Task: estimate the ωB97X-D3(BJ) result for an intermediate of the gas-phase ligand exchange Ni(EtCp)2 + Al(CH3)3 → Ni(EtCp)(CH3) + Al(EtCp)(CH3)2 (triplet, with both the old and the new bonds).
Answer: Al-C distance (bond that the reaction forms) 2.18 Å and Al-C Mayer bond order (bond that the reaction forms) 0.72

Q: What does HSE06 on r2SCAN geometries give for an O atom (bonded to 2 In and 2 Ga; 2.92 Å from the defect) at an O vacancy holding one H (charge +1; as H on metal; the missing O was bonded to 1 In, 1 Ga and 1 Zn; nearest metals Zn at 2.0 Å, Ga at 2.0 Å, In at 2.9 Å, Ga at 3.1 Å and Ga at 3.2 Å) in amorphous multicomponent oxide with In, Ga and Zn cations in a mole ratio of 1:2:1 (remark: such values missed their lab check; a learned potential made the glass)?
A: The quadrupole coupling C_Q of ¹⁷O is 2.84 MHz.